{"formula": "FeCl3", "sg": "P312", "measured": "FeCl3 (rhombohedral): ordered moment 4.3 μB (for Fe, neutron diffraction)", "xc": "rev-vdW-DF2", "largest spin moment on one atom [μB]": 3.825}
{"formula": "EuS", "sg": "Fm-3m", "xc": "PW91", "largest spin moment on one atom [μB]": 6.723}
{"formula": "Ti3MnO8", "sg": "P63mc", "xc": "LDA+U", "largest spin moment on one atom [μB]": 3.138}
{"formula": "rhombohedral LaBiFe2O6", "sg": "R3, #146", "xc": "PBE", "largest spin moment on one atom [μB]": 3.696}